HfSiO4 (P-3m1), at 0.5 GPa / GGA-PBEsol / hole effective mass (harmonic mean over directions) 1.334 m_0
Ag2MgHgAs2S6 (P1), uniaxially strained by +1.5% along [100] / r²SCAN (remark: doubtful) / hole effective mass (harmonic mean over directions) 1.178 m_0
KBiO2 (R-3m) / r²SCAN / hole effective mass (harmonic mean over directions) 2.220 m_0
Sc2NAs (P3m1) / r²SCAN / hole effective mass (harmonic mean over directions) 4.726 m_0